Simulation summary

ordered In0.5Al0.5P in P-4m2, rhodium-on-indium substitution by DD-RSH-CAM => zero phonon line (electron capture at charge +1) 1.74 eV, relaxation energy (electron capture at charge +1) 0.19 eV, mean phonon energy (electron capture at charge +1) 33 meV, lower bound on the Huang Rhys factor (electron capture at charge +1) 5.8, classical barrier to nonradiative capture (electron capture at charge +1) 3.16 eV, emission peak if radiative (electron capture at charge +1) 1.55 eV
the reaction Rh(MeCp)(chd)* + O* → Rh(cyclo[CH2CHCHCHCHCH])(MeCp)* + OH* on Rh(100), chd: 1,3-cyclohexadiene by harmonic transition-state theory on optB88-vdW//rev-vdW-DF2 (remark: the same calculation in rev-vdW-DF2 missed its lab check on barriers; a bond is so stretched that an adsorbate may be little more than its pieces) => log10 of the backward rate constant in s⁻¹ (300 °C, per site at unit coverages) -12.2
Ta(NtBu)(NEt2)3 adsorbed on Ge(100)-(2×1), with one OH and one H on each dimer, and every OH on the same side of the row, coverage 0.39 per nm², reacted: TaC16H40N4 (with H from the surface, on O) by HSE06-D3//r²SCAN+rVV10 (remark: not checked against measurements; other products may be lower) => reactive adsorption energy from the gas (negative if exothermic) -1.88 eV
fluorinated wurtzite ZnO(10-10), with 11.9 F per nm², ligand transfer F* + WCl6 → Cl* + WFCl5, which hands Cl to a top Zn atom (originally bonded to 4 F and 1 O), 1.34 nm² cell by transition-state theory on RPBE//r²SCAN+rVV10 (remark: r2SCAN+rVV10 missed its lab check on barriers; the surface is metastable, as it has a lower form; this method's largest rise lies between other states) => log10 of the rate of crossing the barrier in s⁻¹ (from the gas at 1 Torr, per free site, 150 °C) -17.7, log10 of the rate of crossing the barrier in s⁻¹ (from the gas at 1 Torr, per free site, 250 °C) -14.2, log10 of the rate of crossing the barrier in s⁻¹ (from the gas at 1 Torr, per free site, 350 °C) -11.8
the gas-phase oxidative addition Ir(Me-amd)(CO)2 + SiH2Cl2 → IrH(Me-amd)(SiHCl2)(CO)2, Me-amd: N,N'-dimethylacetamidinate by ωB97X-D3(BJ) => Hirshfeld charge on the Ir in the first reactant 0.06 e, Si-H distance (reacting bond in the second reactant) 1.47 Å, Si-H Mayer bond order (reacting bond in the second reactant) 0.94, Hirshfeld charge on the Si in the second reactant 0.35 e
zincblende silicon carbide, copper interstitial, defect charge of +1 by r²SCAN + T-matrix (remark: not checked against measurements; the defect's scattering is probably a little low; a charged defect's resonance can depend on the cell's size) => lowest resonant phonon-scattering frequency (sharp or broad, from the scattering phase shifts) 4.8 THz
bond-breaking step N2H4* → NH2NH* + hydrogen adatom on iridium (211) with a preadsorbed NH density of 9.1 nm⁻², simulation cell of 1.09 nm² in the surface plane by RPBE//rev-vdW-DF2 (remark: not checked against measurements; the layer rearranges into a higher form than its reference, and a lower one may exist) => reaction energy (each species adsorbed separately) 0.42 eV
Si diffusion along the Σ13 (31-40)[0001] symmetric tilt grain boundary in hcp Ru by DFT (r2SCAN) (remark: this method missed its lab check) => energy of the substitutional Si above the most stable state of Si there 0.00 eV, energy of the pair of substitutional Si and a vacancy on Ru sites above the most stable state of Si there 1.13 eV, energy of the Si interstitial or interstitialcy above the most stable state of Si there 1.32 eV
La on Ni's site in amorphous Ni55W45, mean over sites by PBEsol on r²SCAN geometries (remark: not checked against measurements; a learned potential made the glass) => substitution energy (against bulk La and bulk Ni) 2.87 eV
CH3CH2OH adsorbed on the Mo(110) surface precovered with 8.9 × 10^14 Cl atoms/cm², simulation cell of 1.12 nm² in the surface plane by rev-vdW-DF2 (remark: this method missed its lab check on clean surfaces; it binds differently on the clean surface) => change in adsorption energy from the clean surface (positive if weaker) 0.67 eV
entrance-channel complex of the gas-phase Nb(NH2)3F2 + NH3 → Nb(NH2)4F + HF protolysis, singlet state by PBE0-D3(BJ)//ωB97X-D3(BJ) (remark: not checked against measurements) => enthalpy at 298 K relative to the separated reactants -54.4 kJ/mol
one Ti atom on free-standing monolayer 1H-MoS2 with one S vacancy in the upper face, at 2% biaxial tension by RPBE on r²SCAN+rVV10 geometries (remark: the same calculation in r2SCAN+rVV10 missed its lab check) => binding energy (at its deepest site, against the free atom, positive if bound) 4.92 eV, energy relative to the free atom (at the transition state for passing through) -1.01 eV, energy relative to an adatom on the pristine sheet (at its deepest site) -2.81 eV, energy relative to an adatom on the pristine sheet (at the transition state for passing through) 1.10 eV
initially clean rutile GeO2(110) with 1.9 adsorbed HCl molecules per nm², removal of one surface atom as H2O(g), lateral cell area of 1.07 nm² by rev-vdW-DF2//r²SCAN+rVV10 (remark: not checked against measurements; an upper bound; sensitive to the slab's thickness) => removal energy (at the easiest site found, with any ligands taken from the surface) 3.91 eV
the reactant complex of the gas-phase ligand exchange MoO2(acac)2 + BH3 → MoH(O)2(acac) + BH2OC(CH3)(CHC(CH3)(O)), singlet; acac: acetylacetonate by ωB97X-D3(BJ) => entropy at 298 K and 1 bar relative to the separated reactants -145.9 J/(mol K), O-B distance (additional bond between the two reactants) 1.58 Å, O-B Mayer bond order (additional bond between the two reactants) 0.56, total Hirshfeld charge on the first reactant's atoms 0.38 e
monoclinic zirconia, hafnium-on-zirconium substitution adjacent to a nitrogen-on-oxygen substitution, charge 0, spin 1/2, on the O site with 3 Zr at a mean 2.09 Å, about C1 symmetry, nucleus: Zr with 6 O at 2.07 to 2.28 Å and 1 N at 2.12 Å, 2.12 Å from the atom with the most spin by PBEsol on HSE06 geometries (remark: this charge is never the stable one; the isotropic part lacks core polarization) => axial ⁹¹Zr hyperfine coupling b (A∥ = a + 2b) -1.73 MHz
AlAs (F-43m) with C on 3.12% of the As sites (6.8×10²⁰ cm⁻³), periodic array of neutral dopants, at the undoped r2SCAN lattice by DFT (r2SCAN) (remark: the same calculation in HSE06 missed its lab check) => change from spin-orbit coupling in the optical effective mass (undoped host with as many holes in rigid bands) 25 %